Within r2SCAN+rVV10, CaNbO<sub>4</sub> in P-1 is found to have an average volume per atom of 14 Å^3/atom.
Within hybrid DFT (HSE06), monoclinic double perovskite NbO<sub>6</sub>ScSr<sub>2</sub> is found to have an E<sub>form</sub> of -3.2 eV atom⁻¹.
Within DFT (LDA), the C<sub>3</sub>HfZr<sub>2</sub> (10-12) surface in P-3m1 is found to have a surface energy of 2.0 J/m2.
the Cu<sub>8</sub>Ge<sub>4</sub>Mg<sub>4</sub>STe<sub>15</sub> (30-1) surface in Cm was studied in DFT (r2SCAN) (remark: may be polar), where its surface energy equals 0.4 J/m2.
Within DFT (r2SCAN), the (131) surface of Sc6SiS5 in C2/m is found to have a work function of 3.0 eV.
Within DFT (r2SCAN), Ga<sub>2</sub>NiSe<sub>4</sub> in P-3m1 is found to have a max. atomic moment of 1.33 μB, a saturation magnetization of 0.00 T and an energy by which FM order is favored over the best competing order of -57 meV per magnetic atom.
A neutral vacant Se site in AsSeZr in Immm (Se-rich regime) was studied in r2SCAN+rVV10, where its E<sub>f</sub> equals 2.9 eV.
Within RPBE, the Nb<sub>5</sub>Sb<sub>4</sub> (001) surface in I4/m (slab: large) is found to have an E<sub>ad</sub> of H using RPBE of -0.90 eV.
Within r2SCAN+U, Ba<sub>3</sub>Mo<sub>2</sub>O<sub>8</sub> in C2 is found to have a net magnetic moment μ of 0.0 μB/atom.
Within r2SCAN+rVV10, NaSc3Se4 in R-3m is found to have a mass density of 4.61 g cm⁻³, a cohesive energy (E<sub>coh</sub>) of 4.92 eV atom⁻¹ and a DOS at E<sub>F</sub> of 0.448 per eV per atom.
Within the study of a defect in HSE06 (with r2SCAN's lattice and size correction), Zr on Er's site in ErOF in R-3m (remark: 4f levels left out) is found to have an acceptor transition level of the defect above the valence band maximum (HSE06) of 6.14 eV, a deepest defect level from the nearest band edge (HSE06) of 1.34 eV and a dopant donor ionisation energy from the conduction-band edge calculated with HSE06 of 1.34 eV.
Within an independent-particle absorption spectrum (r2SCAN, shifted to HSE06's gap), aragonite-type BaCO<sub>3</sub> (gap: HSE06, wavelength: 589, thickness: 500) is found to have a calculated absorption onset relative to the band gap of 0.95 eV, an index of refraction at 589 nm of 1.66 and a birefringence Δn at 589 nm of 0.153. In experiments on it, the refractive index is 1.6 (pigment) and the size of the birefringence is 0.148 (witherite, at 589 nm, gamma minus alpha).
Within DFT (r2SCAN), the BaCuTe<sub>3</sub>Y (130) surface in Cmcm is found to have an ionization potential of 4.2 eV.
Within HSEsol, hexagonal YGaO3 in P63cm is found to have a calculated VBM–CBM gap of 4.8 eV.
A neutral vacant Ca site in CaIrNi in Imma (Ca-rich regime) was studied in DFT (r2SCAN), where its E<sub>f</sub> equals 2.6 eV.
Within DFT (r2SCAN), the Al<sub>2</sub>Mg<sub>3</sub> (211) surface in P4<sub>1</sub>32 is found to have a surface energy of 0.8 J/m2.